Hf6CrSnPb [#174] | PET-OMat-S (machine-learned potential) | transverse speed of sound in a polycrystal 1.883 km/s | elastic Debye temperature 225.5 K
CdHg4SeTe4 [#1] | PET-MAD-S 1.6 (machine-learned potential) | transverse speed of sound in a polycrystal 1.292 km/s | elastic Debye temperature 133.4 K
Zr3SeS [#63] | DFT (PBEsol) | transverse speed of sound in a polycrystal 2.944 km/s | elastic Debye temperature 359.2 K
ScCo2Sn [#123] | DFT (PBEsol) | transverse speed of sound in a polycrystal 2.858 km/s | elastic Debye temperature 390.6 K
NiPd2Si4 [#12] | MACE-MPA-0 (machine-learned potential) | transverse speed of sound in a polycrystal 2.543 km/s | elastic Debye temperature 347.1 K
ZrTi3Nb2Sb2 [I4mm] | PET-OMat-S (machine-learned potential) | transverse speed of sound in a polycrystal 2.609 km/s | elastic Debye temperature 325.5 K
ordered PbSi3.5Ge0.5 [#8] | PET-OMAD-S (machine-learned potential) | transverse speed of sound in a polycrystal 2.652 km/s | elastic Debye temperature 307.1 K
Cd4ZnHg3Se4Te4 [#8] | Stillinger-Weber (force field) | transverse speed of sound in a polycrystal 1.712 km/s | elastic Debye temperature 183.4 K
Zn6S2TeSe3 [#1] | Stillinger-Weber (force field) | transverse speed of sound in a polycrystal 2.593 km/s | elastic Debye temperature 304.5 K
Fe2Co2Ni5Au3 [#8] | MACE-MPA-0 (machine-learned potential) | transverse speed of sound in a polycrystal 2.361 km/s | elastic Debye temperature 335.2 K
YFe2BSi [#107] | DFT (PBEsol) (remark: doubtful: it relaxed to a cell whose proportions differ from the given one's by over 8%) | transverse speed of sound in a polycrystal 3.715 km/s | elastic Debye temperature 524.1 K
TlInF3 [#12] | DFT (PBEsol) | transverse speed of sound in a polycrystal 1.149 km/s | elastic Debye temperature 145.4 K
AlGa3Se2S2Te2 [#1] | SevenNet-0 (machine-learned potential) | transverse speed of sound in a polycrystal 1.728 km/s | elastic Debye temperature 186.3 K
ordered Cr3Sn0.25Si0.75 [#202] | MACE-MPA-0 (machine-learned potential) | transverse speed of sound in a polycrystal 4.019 km/s | elastic Debye temperature 583.6 K
La5NO2Se2S2 [#12] | SevenNet-0 (machine-learned potential) | transverse speed of sound in a polycrystal 2.383 km/s | elastic Debye temperature 278.3 K
Ba3Ca3As4P2 [#155] | DFT (PBEsol) | transverse speed of sound in a polycrystal 2.451 km/s | elastic Debye temperature 262.3 K
LiCu2TaSe2S2 [#3] | DFT (PBEsol) | transverse speed of sound in a polycrystal 1.708 km/s | elastic Debye temperature 198.4 K
Ni4Mn3Fe [#139] | PET-OMat-S (machine-learned potential) (remark: doubtful: it relaxed to a cell whose proportions differ from the given one's by over 8%) | transverse speed of sound in a polycrystal 2.278 km/s | elastic Debye temperature 332.7 K
HfZr5VSb2 [#38] | MACE-MPA-0 (machine-learned potential) | transverse speed of sound in a polycrystal 2.488 km/s | elastic Debye temperature 296.9 K
LaCoBC [#9] | MACE-MPA-0 (machine-learned potential) | transverse speed of sound in a polycrystal 2.959 km/s | elastic Debye temperature 409.3 K
Sn2Ge6Se3STe4 [Pm] | PET-OMat-S (machine-learned potential) | transverse speed of sound in a polycrystal 1.774 km/s | elastic Debye temperature 195.5 K
SrCaSe2S2 [#30] | r2SCAN meta-GGA | transverse speed of sound in a polycrystal 2.804 km/s | elastic Debye temperature 319.6 K
Ti4Hf2Ir4Co2Al3Ga [#42] | PET-OMat-S (machine-learned potential) (remark: doubtful: it relaxed to a cell whose proportions differ from the given one's by over 8%) | transverse speed of sound in a polycrystal 2.149 km/s | elastic Debye temperature 290.9 K
PtNi8 [#139] | r2SCAN meta-GGA | transverse speed of sound in a polycrystal 3.044 km/s | elastic Debye temperature 453.2 K